Computed values

[r2SCAN] Ti4V3 in R-3m, no. 166: formation energy = 0.01 eV per atom
[r2SCANh] Ba4Ta2O9 in P-62m, no. 189: formation energy = -3.22 eV per atom
[r2SCAN] MnP-type rhodium silicide: formation energy = -0.85 eV per atom [observed: RhSi (P213): formation enthalpy -122.17 kJ/mol]
[r2SCAN] Ca2CuGe2 in C2/m, no. 12: formation energy = -0.61 eV per atom
[r2SCAN] Sc5ZrCo4 in P4/mmm, no. 123: formation energy = -0.23 eV per atom
[r2SCAN] Ba3Ti2O7 in Fmm2: formation energy = -3.34 eV per atom
[r2SCAN+rVV10] Ba2CaAs2 in Ibam: formation energy = -1.36 eV per atom
[r2SCAN] stannite copper cadmium tin selenide: formation energy = -0.45 eV per atom
[r2SCAN+U] LiMnTiO4 in P4322: formation energy = -2.64 eV per atom
[rev-vdW-DF2] YSI in Pmmn, no. 59: formation energy = -1.88 eV per atom
[r2SCAN] ZrNi4Pt in F-43m: formation energy = -0.51 eV per atom
[r2SCAN+rVV10] Cu2SiTe2Se in Cmc21, no. 36: formation energy = -0.14 eV per atom